According to LDA, PdAgZn₂ in Fm3̄m has a density of states within about 0.2 eV of the Fermi level of 0.313 states/eV per atom and a mean Fermi velocity of 11.35 10⁵ m/s.